Relaxed structures from a DFT study of the aqueous oxidation of the Si-Si bond of SiH2-Si on an edge of a ten-atom cage cut from silicon and capped with H, as on a (100) face (a cluster model of silicon) by ClO⁻; 3 further explicit waters, multistep oxidation

They can include metastable forms and fragments. Learned potentials proposed many of the starting structures.

The reactants' complex (1 Cl, 22 H, 4 O and 10 Si atoms, charge -1, singlet), relaxed in B3LYP-D4 in a continuum of water:
37
pbc="F F F"
Si 1.639 1.321 2.925
Si 0.943 -0.842 3.52
Si 1.863 -2.361 1.984
Si 1.071 -1.875 -0.174
Si 1.795 0.289 -0.705
Si 0.847 1.838 0.775
Si -1.49 1.74 0.897
Si -2.18 -0.462 1.293
Si -1.403 -0.968 3.455
Si -1.257 -2.113 -0.087
O -1.239 0.424 -1.961
Cl -2.907 0.406 -2.288
O -0.513 2.753 -2.935
O 0.196 1.357 -5.272
O -0.276 -1.055 -3.904
H 1.119 2.308 3.913
H 3.128 1.388 2.965
H 1.429 -1.164 4.895
H 3.35 -2.269 2.029
H 1.488 -3.752 2.365
H 1.656 -2.855 -1.136
H 3.275 0.327 -0.504
H 1.546 0.638 -2.125
H 1.289 3.218 0.415
H -2.181 2.423 -0.22
H -1.852 2.5 2.136
H -3.67 -0.554 1.303
H -1.827 -2.339 3.86
H -1.968 -0.015 4.454
H -1.898 -2.254 -1.414
H -1.494 -3.407 0.628
H 0.282 3.05 -2.469
H -0.77 1.878 -2.496
H 0.079 0.458 -4.89
H -0.015 1.945 -4.512
H 0.561 -1.442 -3.61
H -0.621 -0.531 -3.11

The products' complex (1 Cl, 22 H, 4 O and 10 Si atoms, charge -1, singlet), relaxed in B3LYP-D4 in a continuum of water:
37
pbc="F F F"
Si 1.155 2.791 -2.194
Si 1.437 3.444 0.043
Si -0.691 3.867 0.931
Si -1.984 1.911 0.925
Si -2.106 0.976 -1.228
Si -0.018 0.76 -2.282
Si 1.328 -0.882 -1.285
Si 1.626 -0.376 0.987
Si 2.56 1.77 1.249
Si -1.085 0.361 2.44
O 0.135 -0.513 1.727
Cl 1.686 -5.072 0.771
O -2.157 -3.374 -0.751
O -0.725 -3.277 1.576
O -0.2 -5.131 -1.786
H 0.407 3.854 -2.922
H 2.48 2.626 -2.855
H 2.248 4.695 0.106
H -0.583 4.377 2.326
H -1.356 4.915 0.106
H -3.364 2.233 1.392
H -2.963 1.856 -2.072
H -2.768 -0.357 -1.15
H -0.264 0.392 -3.707
H 0.721 -2.229 -1.441
H 2.659 -0.879 -1.953
H 2.52 -1.368 1.642
H 2.626 2.134 2.692
H 3.954 1.669 0.731
H -0.545 1.044 3.645
H -2.11 -0.624 2.864
H -2.142 -2.491 -1.15
H -1.671 -3.274 0.108
H 0.075 -3.818 1.355
H 0.418 -5.138 -1.02
H -0.907 -4.508 -1.508
H -0.395 -2.366 1.687

An intermediate (1 Cl, 22 H, 4 O and 10 Si atoms, charge -1, singlet), relaxed in B3LYP-D4 in a continuum of water:
37
pbc="F F F"
Si 1.106 -1.328 -3.746
Si 1.087 -2.693 -1.837
Si 2.938 -2.19 -0.492
Si 2.737 0.037 0.225
Si 3.018 1.31 -1.727
Si 1.171 0.932 -3.118
Si -0.745 1.416 -1.858
Si -0.91 0.064 0.055
Si -0.829 -2.195 -0.583
Si 0.784 0.575 1.632
O -0.759 1.009 2.796
Cl -0.35 1.542 4.389
O -4.585 1.019 2.893
O -2.597 -0.948 3.384
O -2.619 2.905 2.098
H 2.296 -1.651 -4.585
H -0.104 -1.595 -4.577
H 1.065 -4.128 -2.251
H 2.934 -3.128 0.67
H 4.195 -2.461 -1.25
H 3.973 0.296 1.044
H 3.069 2.769 -1.412
H 4.274 0.992 -2.469
H 1.206 1.789 -4.341
H -0.729 2.853 -1.456
H -1.968 1.21 -2.687
H -2.296 0.277 0.564
H -2.053 -2.506 -1.378
H -0.872 -3.057 0.634
H 1.265 1.973 1.825
H 1.215 -0.42 2.657
H -1.888 -0.306 3.132
H -3.977 0.268 3.067
H -3.983 1.731 2.584
H -2.56 -1.639 2.706
H -2.609 3.031 1.137
H -1.9 2.249 2.276

An intermediate (1 Cl, 22 H, 4 O and 10 Si atoms, charge -1, singlet), relaxed in B3LYP-D4 in a continuum of water:
37
pbc="F F F"
Si 3.977 -1.002 0.087
Si 1.939 -2.089 0.488
Si 0.673 -2.123 -1.484
Si 0.357 0.057 -2.285
Si 2.438 1.082 -2.62
Si 3.507 1.206 -0.54
Si 1.995 2.121 1.014
Si -0.189 1.047 1.465
Si 0.764 -0.974 2.192
Si -0.925 1.31 -0.763
O -2.046 0.41 1.818
Cl -2.463 0.167 3.475
O -5.096 -0.539 -0.7
O -4.425 1.663 0.965
O -2.991 -1.801 0.536
H 4.753 -1.717 -0.967
H 4.795 -1.033 1.333
H 2.197 -3.496 0.919
H 1.35 -2.956 -2.519
H -0.655 -2.754 -1.22
H -0.388 -0.008 -3.578
H 3.246 0.315 -3.611
H 2.221 2.445 -3.186
H 4.784 1.972 -0.674
H 2.769 2.232 2.296
H 1.807 3.547 0.583
H -0.433 2.095 2.505
H -0.22 -1.944 2.75
H 1.745 -0.694 3.283
H -0.766 2.751 -1.119
H -2.349 0.969 -1.031
H -4.852 -0.343 -1.617
H -4.33 -1.049 -0.336
H -4.746 0.972 0.346
H -3.556 1.311 1.257
H -2.587 -1.022 0.997
H -2.3 -2.13 -0.058
